Calculated properties

ωB97M-V//ωB97X-D3(BJ) run on gas-phase dissociation Mn(MeCp)(CO)2⁺ → Mn(MeCp)(CO)⁺ + CO (remark: not checked against measurements) finished: dissociation energy at 0 K = 0.55 eV
HSE06-D3(BJ)//r2SCAN+rVV10 run on a-SiO₂ with an OH site density of 4.1 sites/nm², reaction [C4H10O2Si]H* + HfCl4 → [C4H10O2Si]HfCl3* + HCl at a full inhibitor layer of butyltrihydroxysilane (bound by Si(nBu)(OH)3 + H* → SiC4H11O2* + H2O; 2.8 per nm²), surface cell area 1.45 nm² (remark: not checked against measurements; one patch of a glass that a learned potential made; the slab has a lower form) finished: transition-state energy (relative to the separated reactants) = -0.83 eV, activation barrier (from the adsorbed state) = 0.78 eV, reaction energy (from the separated reactants to the adsorbed products) = -1.02 eV, reaction energy (from the separated reactants to the separated products) = -0.65 eV
HSE06 on r2SCAN geometries run on a-InGaZnO (In:Ga:Zn = 3:2:1), Zn atom (bonded to 4 O; 3.99 Å from the defect) at interstitial H (charge -1; as a hydroxyl; nearest metals Ga at 2.4 Å, In at 2.8 Å, In at 2.9 Å, In at 3.1 Å and Ga at 3.1 Å) (remark: such values missed their lab check; a learned potential made the glass; metals trap two of the electrons, and in HSE06 such forms are almost never as stable as charge +1; includes a lasting rearrangement of the glass) finished: quadrupole coupling C_Q of ⁶⁷Zn = 26.1 MHz
RPBE run on (213̄4) twin boundary in hcp ruthenium (remark: the same calculation in r2SCAN missed its lab check) finished: grain boundary energy = 1.833 J/m²
transition-state theory on r2SCAN+rVV10 run on bare Mo(110), MoOF4 adsorbed on a full inhibitor layer of butanethiol (bound by BuSH → C4H9S* + ½ H2; 5.9 per nm²), 1.54 nm² cell (remark: not checked against measurements; it binds more strongly between the inhibitors; rates may be too high at low temperature; the adsorbed precursor is ionized, so this holds only at about one per cell; with estimated vibrations) finished: Arrhenius activation energy of molecular desorption (400 °C) = 1.14 eV, log10 of the prefactor of molecular desorption in s⁻¹ (400 °C) = 15.9, log10 of the rate constant of molecular desorption in s⁻¹ (250 °C) = 4.9, log10 of the rate constant of molecular desorption in s⁻¹ (400 °C) = 7.4, log10 of the rate constant of molecular desorption in s⁻¹ (550 °C) = 8.9
LC-ωPBE-D3(BJ)/SMD//B3LYP-D4 run on aqueous acid attack by H₃O⁺ on cluster-modeled SiCN (Si(NH₂)₃-NHSi(CH₃)₃) with hydrolytic Si-N bond rupture, associative pathway, 3 additional explicit waters, etchant concentration 1 mol/L (remark: this method missed its lab check; the vibrations don't confirm a saddle) finished: Gibbs energy of the sixth transition state relative to the separated reactants (Si-N breaks, 25 °C) = -36.8 kJ/mol
ωB97X-D3(BJ) run on gas-phase reaction Si(CH3)3(NHSi(CH3)3) + cyclo[OSiH2OSiH2] → Si(CH3)3(NHSiH2OSiH2OSi(CH3)3), second reactant: a molecular model of a siloxane ring of two Si; surface modeled: silica finished: Si-N distance (reacting bond in the first reactant) = 1.73 Å, Si-N Mayer bond order (reacting bond in the first reactant) = 1.08, Hirshfeld charge on the Si at the reaction site in the first reactant = 0.42 e, Si-O distance (reacting bond in the second reactant) = 1.68 Å, Si-O Mayer bond order (reacting bond in the second reactant) = 1.06, Hirshfeld charge on the Si at the reaction site in the second reactant = 0.5 e
PBE0-D3(BJ)//ωB97X-D3(BJ) run on gas-phase dissociative electron attachment e⁻ + Mo(C4H6)(CO)2 → Mo(CO)2⁻ + 1,3-C4H6, ligand: butadiene (remark: not checked against measurements) finished: thermochemical threshold energy at 0 K = 1.76 eV
DFT (PBEsol) run on pseudomorphic Ta on Mo(100) (remark: the same calculation in r2SCAN+rVV10 missed its lab check on wetting) finished: energy per atom to add monolayer 1 from the unstrained bulk metal (negative if it wets) = -0.33 eV, energy per atom to add monolayer 2 from the unstrained bulk metal = -0.12 eV, energy per atom to add monolayer 3 from the unstrained bulk metal = -0.13 eV, change in surface energy from the first monolayer, against the bulk metal = -0.54 J/m², binding energy per atom of the first monolayer against free atoms (positive if bound) = 9.26 eV, energy per atom to bury the first monolayer under the substrate's top layer = 0.13 eV
scalar-relativistic LDA run on isolated neutral Si–Cl diatomic system, b = 0 trajectory on the lowest electronic state found, as a function of relative translational energy (remark: not checked against measurements) finished: distance of closest approach (at 1000 eV) = 0.4208 Å, distance of closest approach (at 3000 eV) = 0.2559 Å
r2SCAN-D4//ωB97X-D3(BJ) run on gas-phase DEA reaction AlH₂(OH) + e⁻ → AlH(OH)⁻ + H (remark: not checked against measurements) finished: thermochemical threshold energy at 0 K = 2.51 eV
RPBE//rev-vdW-DF2 run on the reaction Mo(NH2)(CO)3* → Mo(NH)(CO)3* + H* on Mo/N-terminated β-Mo2N(001) finished: activation barrier from the adsorbed reactant = 1.21 eV
TASK run on O interstitial near the amorphous Al₂O₃/amorphous InGaZnO₄ interface, 5.3 Å into the amorphous InGaZnO4 from interface 2, bonded to 1 Ga + 1 O + 1 Zn at charge +2, bonded to 1 Ga + 2 In at charge -2 (remark: one site in one model; a metastable level in HSE06; the glass itself may hold the carrier; not converged with the cell's size; its depth differs with its charge; the same calculation in HSE06 missed its lab check) finished: transition level above valence band of amorphous InGaZnO4 (-1/-2) = 0.54 eV
B2GP-PLYP-D3(BJ)//ωB97X-D3(BJ) run on gaseous MnO, name: manganese monoxide (remark: not checked against measurements) finished: adiabatic ionization energy = 8.33 eV
DFT (r2SCAN) run on Ti₂CN (I4₁/amd), W_Ti center, chemically ordered alloy (remark: not checked against measurements) finished: solution energy (against bulk W and bulk Ti) = 2.64 eV
HSE06 on r2SCAN+rVV10 geometries run on m-HfO₂ (space group P21/c) with substitutional Ta at 6.25% of cation sites and N at 3.12% of anion sites, 0 GPa, Hf₃₀Ta₂O₆₂N₂ quasirandom supercell, single configuration (remark: not checked against measurements) finished: highest filled level relative to the polar Pca21 phase's (aligned at the anions) = -0.08 eV, lowest empty level relative to the polar Pca21 phase's (aligned at the anions) = -0.15 eV
hybrid DFT (HSE06) run on 2H-WS₂ (P6₃/mmc), Be_W center finished: highest stable charge = 0.00 e
optB86b-vdW on r2SCAN geometries run on ZrB2 (P6/mmm), Ru migration by the interstitial mechanism (remark: not checked against measurements) finished: migration barrier (within the (001) plane) = 2.32 eV, migration barrier (in all three dimensions) = 2.87 eV, energy of the true interstitial above the lowest form, where it takes a host atom's site = 1.87 eV, migration barrier as a true interstitial, never resting on a host atom's site = 0.44 eV
vdW-DF2 run on HF/Nb(110), clean surface, coverage 0.81 × 10¹⁴ cm⁻², molecular state (remark: at best metastable, as a reacted form is lower in r2SCAN+rVV10) finished: shortest bond from adsorbate F to surface Nb = 2.60 Å
RPBE run on a Ga dangling bond (backed by two As and one O) near the interface of Al2O3 on Ga-terminated GaAs(001), 0.8 Å into the GaAs from interface 1, the upper cation-terminated (001) face of GaAs against Al2O3, total charge 0, reaction: Ga• + H2O → Ga-OH + H (remark: one path at one site in one model; the released atom ends up bonded, not free; an end point may not be fully relaxed; the products have a lower arrangement; not checked against measurements) finished: reverse barrier = 0.30 eV
DFT (r2SCAN) run on 3C-SiC (F-43m), Al on Si's site, charge -1 finished: displacement of Al from the lattice site = 0.00 Å
RPBE//rev-vdW-DF2 run on CNH* on Si-terminated Mo₃Si(110) (remark: the same calculation in rev-vdW-DF2 missed its lab check) finished: formation energy (against CH4(g), NH3(g) and H2(g)) = 2.52 eV
DFT (r2SCAN) run on amorphous InGaZnO₄ generated with a cooling rate of 3 K/ps, O atom (bonded to 2 In and 1 Zn; 3.16 Å from the defect) at interstitial H (charge -1; as a hydroxyl; nearest metals Ga at 2.5 Å, Zn at 2.5 Å, In at 2.6 Å, In at 2.6 Å and Zn at 3.3 Å) (remark: not checked against measurements; a learned potential made the glass; it may ionize in a larger cell; metals trap two of the electrons, and in HSE06 such forms are almost never as stable as charge +1; without the cell's charged background, about 0.2 eV higher per unit of positive charge; with the core hole its sign may differ) finished: initial-state O 1s binding-energy shift (relative to its element's mean in the defect-free film) = -0.82 eV, initial-state O 1s binding-energy shift (relative to the same atom without the defect) = -0.36 eV
r2SCAN+rVV10 run on dangling bond of N3≡Ga• type near the Si₃N₄ interface with both polar faces of GaN, 0.6 Å into the GaN from interface 1, the Ga face, (0001), of GaN against Si3N4, total charge 0, reaction: Ga-H + H′2 → Ga-H′ + HH′ (remark: one path at one site in one model; the H2 is bound to the site; the end is hardly a minimum; not checked against measurements) finished: reverse barrier = 0.00 eV, reaction energy (final less initial state) = 0.72 eV